[DFT-PBEsol] In4GaP3Sb2 [R3m], +0.8% biaxial strain in the (11-20) plane (remark: without LO-TO splitting): top zone-centre optical mode = 308 1/cm
[DFT-r2SCAN] Sb3Se2 [R-3m], -2.4% biaxial strain in the (0001) plane (remark: without LO-TO splitting): top zone-centre optical mode = 198 1/cm
[DFT-r2SCAN] FeRh3Al2 [P4/mmm], -1.5% uniaxial strain along [100] (remark: without LO-TO splitting): top zone-centre optical mode = 387 1/cm
[DFT-PBEsol] ordered Cd0.6Hg0.4S [R3m], -2% uniaxial strain along [0001] (remark: without LO-TO splitting): top zone-centre optical mode = 295 1/cm
[PET-MAD-S 1.6 (machine-learned potential)] Hf4CN2 [I-4m2] (remark: without LO-TO splitting): top zone-centre optical mode = 568 1/cm
[DFT-PBEsol] TaSi [Pnma], -1% uniaxial strain along [001] (remark: without LO-TO splitting): top zone-centre optical mode = 442 1/cm
[DFT-r2SCAN] SrYScTe4 [P2/m], +1.6% biaxial strain in the (001) plane (remark: without LO-TO splitting): top zone-centre optical mode = 216 1/cm
[PET-OMAD-S (machine-learned potential)] TiRuTe [F-43m] (remark: without LO-TO splitting): top zone-centre optical mode = 202 1/cm